one extra Ag atom in phosphosilicate glass whose P:Si atomic ratio is 1:8, cell average, taking the minimum-energy configuration from each cell / r2SCAN (remark: not checked against measurements; the glass is a bond-switching model) / (+/-) charge transition level above the VBM: 4.09 eV
atomic H adsorbed on Ru/Si-terminated CsCl-type RuSi(110) precovered with 12.3 H per nm², 0.97 nm² cell / RPBE//rev-vdW-DF2 (remark: the same calculation in rev-vdW-DF2 missed its lab check on clean surfaces) / E_f [reference species: H₂(g)]: 0.07 eV / weakening of adsorption relative to the clean surface (positive if weaker): 0.16 eV
amorphous Ga₂O₃, O atom (bonded to 3 Ga; 3.32 Å from the defect) at an O vacancy (charge 0; the missing O was bonded to 3 Ga; nearest metals Ga at 1.4 Å, Ga at 1.7 Å, Ga at 2.3 Å, Ga at 3.3 Å and Ga at 3.4 Å) / r2SCAN (remark: such values missed their lab check; a learned potential made the glass; includes a lasting rearrangement of the glass) / nuclear quadrupole coupling constant C_Q of ¹⁷O: 5.54 MHz / quadrupole asymmetry parameter η: 0.24
RuAl (ruthenium aluminide) (No. 221), vacancy-mediated migration of yttrium, occupying the Al lattice site, associated with a missing Al atom / PBEsol on r2SCAN geometries (remark: not checked against measurements; a structure wasn't relaxed in its final electronic state; the vacancy wasn't relaxed in its final electronic state; in the lowest pair an atom of Ru has filled the Al vacancy and left its own site empty) / impurity–vacancy binding energy (positive if attractive): 0.57 eV
ordered Hf₀.₅Zr₀.₅O₂ (No. 7), hydrogen in an interstitial position neighboring an aluminum atom occupying a zirconium lattice site, total magnetic moment 1 μB for q = +1 and 0 μB for q = 0 / HSE06 (remark: the same atoms are lower as another defect; such energies were too low in their lab check) / vertical photoluminescence energy for electron capture at charge +1: 3.29 eV
the aqueous equilibrium [As(C2O4)(OH)4]⁻ + C2H2O4 ⇌ [As(C2O4)2(OH)2]⁻ + 2 H2O, ligand, in any protonation state: oxalate / PBE0-D3(BJ)/SMD//B3LYP-D4 with no outer waters (remark: not checked against measurements, and ωB97M-V/SMD's mean absolute error on binding constants is 9.3 log units) / log_10 K (25 °C): 4.0
a-InGaZnO (In:Ga:Zn = 3:1:2), O atom (bonded to 1 In, 1 Ga and 2 Zn; 3.43 Å from the defect) at an O vacancy holding one H (charge +1; as H on metal; the missing O was bonded to 3 In and 1 Ga; nearest metals Ga at 1.9 Å, In at 2.2 Å, In at 2.3 Å, In at 2.7 Å and Zn at 3.0 Å) / HSE06 on r2SCAN geometries (remark: such values missed their lab check; a learned potential made the glass) / nuclear quadrupole coupling constant C_Q of ¹⁷O: -2.56 MHz
quartz-type germanium dioxide, migration of the magnesium interstitial, path: the lowest for long-range travel along one line, charge +2 / r2SCAN (remark: a rival form or path lies close; not checked against measurements) / activation energy for migration under hydrostatic strain, volume change -1.5%: 0.125 eV / activation energy for migration under hydrostatic strain, volume change +1.5%: 0.103 eV / Em at -2% biaxial (001) in-plane strain: 0.176 eV / Em at +2% biaxial (001) in-plane strain: 0.030 eV / Em under [100] uniaxial stress at -1% strain (most favourable orientation): 0.119 eV / Em under [100] uniaxial stress at +1% strain (most favourable orientation): 0.100 eV
silicon-I, substitutional tellurium atom neighboring a substitutional indium atom, charge 0, spin 1/2, about C3v symmetry, nucleus: Si with 4 Si at 2.35 to 2.36 Å, 5.77 Å from the atom with the most spin, mean of 6 alike / DD-PBE0 on HSE06 geometries (remark: the cell is far too small for this state) / ∫(ρ↑ − ρ↓) dV over the atom's Voronoi cell: 0.007 electrons
polar orthorhombic Hf₀.₇₅Zr₀.₂₅O₂ (space group 29) with cation-site Sc at 12.5% and compensating O vacancies on 3.12% of the O sublattice, σ = 0, Hf₂₁Zr₇Sc₄O₆₂ SQS (one configuration), lowest path found for P reversal of 32 f.u., no constraint on the path / r2SCAN+rVV10 (remark: not checked against measurements) / activation barrier for ferroelectric switching: 24.0 meV per formula unit
α-quartz silica (No. 154), lithium in an interstitial position neighboring a nitrogen atom occupying an oxygen lattice site, total magnetic moment 1 μB for q = +1 and 0 μB for q = 0 / HISS + one-dimensional multiphonon theory with HSE06 coupling (remark: such values missed their lab check badly, and real capture can be far faster) / σp(T = 300 K) for direct multiphonon capture of a hole at a defect of charge 0: 2.3e-20 cm²
amorphous indium gallium oxide with an atomic In:Ga ratio of 1:5, 9 O atoms (those within 4 Å of the defect) at an O vacancy (charge +2; the missing O was bonded to 2 Ga; nearest metals Ga at 2.7 Å, Ga at 2.7 Å, Ga at 2.9 Å, Ga at 2.9 Å and Ga at 3.4 Å) / r2SCAN (remark: not checked against measurements; a learned potential made the glass; includes a lasting rearrangement of the glass; without the cell's charged background, about 0.2 eV higher per unit of positive charge) / mean O 1s ΔBE (initial state, same atoms, defective minus defect-free): -0.39 eV